DFT results

Mn2Al [Fmmm, No. 69] by r2SCAN meta-GGA => mean density of states in a window of roughly ±0.4 eV centred on EF 0.791 states/eV per atom
SnSi3C2Ge2 [Pm, No. 6], neutral vacancy on the Si sublattice (V_{Si}) (site 3 of 6), 32 atoms per supercell by HSE06 hybrid DFT => mean density of states in a window of roughly ±0.4 eV centred on EF 0.117 states/eV per atom